Calculated properties

Crystal, Space group, System, Functional, Remark, Result
α-ThSi2-type LaSi2, "I41/amd, No. 141", -, DFT-HSE06, not checked against measurements, ballistic conductance per area (across the (001) plane) 0.460 ×10¹⁵ S/m²; ballistic conductance per area (across the (100) plane) 0.524 ×10¹⁵ S/m²; ballistic conductance per area (across the (110) plane) 0.535 ×10¹⁵ S/m²; ballistic conductance per area (across the (101) plane) 0.512 ×10¹⁵ S/m²; ballistic conductance per area (across the (111) plane) 0.532 ×10¹⁵ S/m²; ballistic conductance per area (mean over all planes) 0.507 ×10¹⁵ S/m²
Ba-Al compound Ba7Al13, "P-3m1, No. 164", DFT-r2SCAN optimised crystal structure, r²SCAN+SOC, -, ballistic conductance per area (across the (0001) plane) 0.108 ×10¹⁵ S/m²; ballistic conductance per area (across the (10-10) plane) 0.267 ×10¹⁵ S/m²; ballistic conductance per area (across the (11-20) plane) 0.263 ×10¹⁵ S/m²; ballistic conductance per area (across the (10-11) plane) 0.262 ×10¹⁵ S/m²
AlWB MAB phase, -, -, LAK, not checked against measurements, ballistic conductance per area (across the (111) plane) 0.370 ×10¹⁵ S/m²; ballistic conductance per area (mean over all planes) 0.322 ×10¹⁵ S/m²
Cu2Bi2YO4Se2, "I4/mmm, No. 139", DFT-r2SCAN optimised crystal structure, LAK, -, ballistic conductance per area (across the (001) plane) 0.0210 ×10¹⁵ S/m²; ballistic conductance per area (across the (100) plane) 0.200 ×10¹⁵ S/m²; ballistic conductance per area (across the (110) plane) 0.185 ×10¹⁵ S/m²; ballistic conductance per area (across the (101) plane) 0.198 ×10¹⁵ S/m²; ballistic conductance per area (across the (111) plane) 0.184 ×10¹⁵ S/m²
CrB-type NbB, Cmcm, "r2SCAN structure, axes c < a < b", LAK, -, ballistic conductance per area (across the (001) plane) 0.569 ×10¹⁵ S/m²; ballistic conductance per area (across the (100) plane) 0.445 ×10¹⁵ S/m²; ballistic conductance per area (across the (010) plane) 0.554 ×10¹⁵ S/m²; ballistic conductance per area (across the (110) plane) 0.460 ×10¹⁵ S/m²; ballistic conductance per area (across the (101) plane) 0.497 ×10¹⁵ S/m²; ballistic conductance per area (across the (011) plane) 0.569 ×10¹⁵ S/m²
palladium tin phosphide Pd5SnP, "P4/mmm, No. 123", DFT-r2SCAN optimised crystal structure, LAK, -, ballistic conductance per area (across the (001) plane) 0.539 ×10¹⁵ S/m²; ballistic conductance per area (across the (100) plane) 0.521 ×10¹⁵ S/m²; ballistic conductance per area (across the (110) plane) 0.578 ×10¹⁵ S/m²; ballistic conductance per area (across the (101) plane) 0.545 ×10¹⁵ S/m²; ballistic conductance per area (across the (111) plane) 0.561 ×10¹⁵ S/m²
Mg-Pt compound Mg3Pt, "P63/mmc, No. 194", DFT-r2SCAN optimised crystal structure, DFT-r2SCAN, -, ballistic conductance per area (across the (0001) plane) 0.671 ×10¹⁵ S/m²; ballistic conductance per area (across the (10-10) plane) 0.656 ×10¹⁵ S/m²; ballistic conductance per area (across the (11-20) plane) 0.641 ×10¹⁵ S/m²; ballistic conductance per area (across the (10-11) plane) 0.683 ×10¹⁵ S/m²
HfCo6Ge6, P6/mmm, r2SCAN structure, DFT-PBEsol, -, ballistic conductance per area (across the (0001) plane) 0.722 ×10¹⁵ S/m²; ballistic conductance per area (across the (10-10) plane) 0.288 ×10¹⁵ S/m²; ballistic conductance per area (across the (11-20) plane) 0.293 ×10¹⁵ S/m²; ballistic conductance per area (across the (10-11) plane) 0.434 ×10¹⁵ S/m²
β1-ZnNi, "P4/mmm, No. 123", DFT-r2SCAN optimised crystal structure, DFT-r2SCAN, -, ballistic conductance per area (across the (001) plane) 1.05 ×10¹⁵ S/m²; ballistic conductance per area (across the (100) plane) 0.682 ×10¹⁵ S/m²; ballistic conductance per area (across the (110) plane) 0.592 ×10¹⁵ S/m²; ballistic conductance per area (across the (101) plane) 0.781 ×10¹⁵ S/m²; ballistic conductance per area (across the (111) plane) 0.731 ×10¹⁵ S/m²
Ni2Zn3Si, Fd-3m, r2SCAN structure, DFT-HSE06, -, ballistic conductance per area (across the (001) plane) 0.570 ×10¹⁵ S/m²; ballistic conductance per area (across the (110) plane) 0.577 ×10¹⁵ S/m²; ballistic conductance per area (across the (111) plane) 0.573 ×10¹⁵ S/m²
lithium calcium silicide LiCa2Si3, "Pnnm, No. 58", "r2SCAN-relaxed structure, c < a < b", DFT-PBEsol, -, ballistic conductance per area (across the (001) plane) 0.304 ×10¹⁵ S/m²; ballistic conductance per area (across the (100) plane) 0.136 ×10¹⁵ S/m²; ballistic conductance per area (across the (010) plane) 0.0447 ×10¹⁵ S/m²; ballistic conductance per area (across the (110) plane) 0.103 ×10¹⁵ S/m²; ballistic conductance per area (across the (101) plane) 0.285 ×10¹⁵ S/m²; ballistic conductance per area (across the (011) plane) 0.283 ×10¹⁵ S/m²
yttrium rhenium carbide Y2ReC2, "Pnma, No. 62", r2SCAN-optimized geometry with lattice parameters b < a < c, DFT-HSE06, -, ballistic conductance per area (across the (111) plane) 0.298 ×10¹⁵ S/m²
TaNiB2, Pnma, "r2SCAN structure, axes b < a < c", r²SCAN+SOC, -, ballistic conductance per area (across the (001) plane) 0.186 ×10¹⁵ S/m²; ballistic conductance per area (across the (100) plane) 0.428 ×10¹⁵ S/m²; ballistic conductance per area (across the (010) plane) 0.335 ×10¹⁵ S/m²; ballistic conductance per area (across the (110) plane) 0.337 ×10¹⁵ S/m²; ballistic conductance per area (across the (101) plane) 0.366 ×10¹⁵ S/m²; ballistic conductance per area (across the (011) plane) 0.321 ×10¹⁵ S/m²
ε-Cu3Sn, Pmmn, "r2SCAN structure, axes a < c < b", DFT-HSE06, -, ballistic conductance per area (across the (111) plane) 0.761 ×10¹⁵ S/m²
Li-Rh-In compound LiRhIn2, "Fm-3m, No. 225", DFT-r2SCAN optimised crystal structure, DFT-r2SCAN, -, ballistic conductance per area (across the (001) plane) 0.804 ×10¹⁵ S/m²; ballistic conductance per area (across the (110) plane) 0.770 ×10¹⁵ S/m²; ballistic conductance per area (across the (111) plane) 0.802 ×10¹⁵ S/m²
rhodium molybdenum oxide Rh2MoO6, "P42/mnm, No. 136", DFT-r2SCAN optimised crystal structure, LAK, "it has a gap, or nearly one, in some functional, so may be no metal", ballistic conductance per area (across the (001) plane) 0.0703 ×10¹⁵ S/m²; ballistic conductance per area (across the (100) plane) 0.0571 ×10¹⁵ S/m²; ballistic conductance per area (across the (110) plane) 0.0606 ×10¹⁵ S/m²; ballistic conductance per area (across the (101) plane) 0.0603 ×10¹⁵ S/m²; ballistic conductance per area (across the (111) plane) 0.0615 ×10¹⁵ S/m²
RbIn4, I4/mmm, r2SCAN structure, r²SCAN+SOC, -, ballistic conductance per area (across the (001) plane) 0.175 ×10¹⁵ S/m²; ballistic conductance per area (across the (100) plane) 0.394 ×10¹⁵ S/m²; ballistic conductance per area (across the (110) plane) 0.367 ×10¹⁵ S/m²; ballistic conductance per area (across the (101) plane) 0.374 ×10¹⁵ S/m²; ballistic conductance per area (across the (111) plane) 0.357 ×10¹⁵ S/m²
SrNiSn3, I4mm, r2SCAN structure, DFT-PBEsol, -, ballistic conductance per area (across the (001) plane) 0.324 ×10¹⁵ S/m²; ballistic conductance per area (across the (100) plane) 0.412 ×10¹⁵ S/m²; ballistic conductance per area (across the (110) plane) 0.407 ×10¹⁵ S/m²; ballistic conductance per area (across the (101) plane) 0.409 ×10¹⁵ S/m²; ballistic conductance per area (across the (111) plane) 0.407 ×10¹⁵ S/m²
strontium zinc germanide SrZn2Ge2, "I4/mmm, No. 139", DFT-r2SCAN optimised crystal structure, r²SCAN+SOC, -, ballistic conductance per area (across the (001) plane) 0.203 ×10¹⁵ S/m²; ballistic conductance per area (across the (100) plane) 0.265 ×10¹⁵ S/m²; ballistic conductance per area (across the (110) plane) 0.257 ×10¹⁵ S/m²; ballistic conductance per area (across the (101) plane) 0.260 ×10¹⁵ S/m²; ballistic conductance per area (across the (111) plane) 0.254 ×10¹⁵ S/m²
CaPtIn, Pnma, "r2SCAN structure, axes b < a < c", r²SCAN+SOC, -, ballistic conductance per area (across the (001) plane) 0.290 ×10¹⁵ S/m²; ballistic conductance per area (across the (100) plane) 0.342 ×10¹⁵ S/m²; ballistic conductance per area (across the (010) plane) 0.519 ×10¹⁵ S/m²; ballistic conductance per area (across the (110) plane) 0.494 ×10¹⁵ S/m²; ballistic conductance per area (across the (101) plane) 0.338 ×10¹⁵ S/m²; ballistic conductance per area (across the (011) plane) 0.487 ×10¹⁵ S/m²
LiCa2Ge3, Pnnm, "r2SCAN structure, axes c < a < b", r²SCAN+SOC, -, ballistic conductance per area (across the (111) plane) 0.268 ×10¹⁵ S/m²
tantalum nickel telluride TaNi2Te2, "Pnma, No. 62", r2SCAN-optimized geometry with lattice parameters b < a < c, r²SCAN+SOC, "without dispersion, so weakly bound layers or chains may lie too far apart", ballistic conductance per area (across the (001) plane) 0.0429 ×10¹⁵ S/m²; ballistic conductance per area (across the (100) plane) 0.371 ×10¹⁵ S/m²; ballistic conductance per area (across the (010) plane) 0.404 ×10¹⁵ S/m²; ballistic conductance per area (across the (110) plane) 0.401 ×10¹⁵ S/m²; ballistic conductance per area (across the (101) plane) 0.350 ×10¹⁵ S/m²; ballistic conductance per area (across the (011) plane) 0.397 ×10¹⁵ S/m²
AuSb2, Pa-3, r2SCAN structure, DFT-PBEsol, -, ballistic conductance per area (across the (001) plane) 0.486 ×10¹⁵ S/m²; ballistic conductance per area (across the (110) plane) 0.441 ×10¹⁵ S/m²; ballistic conductance per area (across the (111) plane) 0.446 ×10¹⁵ S/m²
lithium copper silicide LiCu2Si, "Fm-3m, No. 225", DFT-r2SCAN optimised crystal structure, LAK, -, ballistic conductance per area (across the (001) plane) 0.806 ×10¹⁵ S/m²; ballistic conductance per area (across the (110) plane) 0.810 ×10¹⁵ S/m²; ballistic conductance per area (across the (111) plane) 0.835 ×10¹⁵ S/m²
LuSi, Cmcm, -, RPBE, not checked against measurements, ballistic conductance per area (across the (111) plane) 0.564 ×10¹⁵ S/m²; ballistic conductance per area (mean over all planes) 0.463 ×10¹⁵ S/m²
Ca-Mg-Pt compound Ca2MgPt2, "Immm, No. 71", -, DFT-HSE06, not checked against measurements, ballistic conductance per area (across the (111) plane) 0.534 ×10¹⁵ S/m²; ballistic conductance per area (mean over all planes) 0.506 ×10¹⁵ S/m²
Zr-Au compound ZrAu3, "Pmmn, No. 59", with lattice parameters ordered a < b, LAK, not checked against measurements, ballistic conductance per area (across the (111) plane) 0.517 ×10¹⁵ S/m²; ballistic conductance per area (mean over all planes) 0.539 ×10¹⁵ S/m²
titanium aluminum nitride Ti2AlN, "P63/mmc, No. 194", -, DFT-HSE06, not checked against measurements, ballistic conductance per area (across the (0001) plane) 0.472 ×10¹⁵ S/m²; ballistic conductance per area (across the (10-10) plane) 0.508 ×10¹⁵ S/m²; ballistic conductance per area (across the (11-20) plane) 0.509 ×10¹⁵ S/m²; ballistic conductance per area (across the (10-11) plane) 0.521 ×10¹⁵ S/m²; ballistic conductance per area (mean over all planes) 0.529 ×10¹⁵ S/m²
CsCl-type PdMg, "Pm-3m, No. 221", DFT-r2SCAN optimised crystal structure, DFT-HSE06, the lattice has imaginary phonons at 295 K in one or more functionals, ballistic conductance per area (across the (001) plane) 0.874 ×10¹⁵ S/m²; ballistic conductance per area (across the (110) plane) 0.909 ×10¹⁵ S/m²; ballistic conductance per area (across the (111) plane) 0.985 ×10¹⁵ S/m²
platinum boride Pt2B, "P63/mmc, No. 194", DFT-r2SCAN optimised crystal structure, r²SCAN+SOC, the lattice has imaginary phonons at 295 K in one or more functionals, ballistic conductance per area (across the (0001) plane) 0.605 ×10¹⁵ S/m²; ballistic conductance per area (across the (10-10) plane) 0.802 ×10¹⁵ S/m²; ballistic conductance per area (across the (11-20) plane) 0.836 ×10¹⁵ S/m²; ballistic conductance per area (across the (10-11) plane) 0.804 ×10¹⁵ S/m²
LiIrB, Fddd, "r2SCAN structure, axes a < b < c", r²SCAN+SOC, -, ballistic conductance per area (across the (001) plane) 0.0849 ×10¹⁵ S/m²; ballistic conductance per area (across the (100) plane) 0.114 ×10¹⁵ S/m²; ballistic conductance per area (across the (010) plane) 0.140 ×10¹⁵ S/m²; ballistic conductance per area (across the (110) plane) 0.131 ×10¹⁵ S/m²; ballistic conductance per area (across the (101) plane) 0.120 ×10¹⁵ S/m²; ballistic conductance per area (across the (011) plane) 0.128 ×10¹⁵ S/m²
ScNiB4, Pbam, "r2SCAN structure, axes c < a < b", DFT-HSE06, -, ballistic conductance per area (across the (001) plane) 0.539 ×10¹⁵ S/m²; ballistic conductance per area (across the (100) plane) 0.391 ×10¹⁵ S/m²; ballistic conductance per area (across the (010) plane) 0.275 ×10¹⁵ S/m²; ballistic conductance per area (across the (110) plane) 0.365 ×10¹⁵ S/m²; ballistic conductance per area (across the (101) plane) 0.504 ×10¹⁵ S/m²; ballistic conductance per area (across the (011) plane) 0.525 ×10¹⁵ S/m²